DFT results

r²SCAN+SOC predicts that Cu2 S1 Te2 (C2/m, monoclinic) has an enthalpy of formation of -0.05 eV atom⁻¹.